Compound & Symmetry & Case & Functional & Average outward displacement of the defect's nearest neighbors [Å] & Maximum host-atom displacement [Å] \\
\hline
hexagonal SrLaIn & P63/mmc & La_In⁰ defect, 36-atom host supercell & r²SCAN & 0.021 & 0.235 \\
monoclinic WMo3Se6Te2 & Pm & Vac_Te⁰ defect (next to 2 Mo and 1 W), 24-atom host supercell & r2SCAN+rVV10 & -0.091 & 0.111 \\
hexagonal Ti6CoGa2 & P-62m & Vac_Ti⁰ defect (13-fold site), 27-atom host supercell & r²SCAN & -0.008 & 0.150 \\
alpha-PbBiVO5 & - & Bi_V⁰ defect, 32-atom host supercell & r²SCAN & 0.267 & 0.409 \\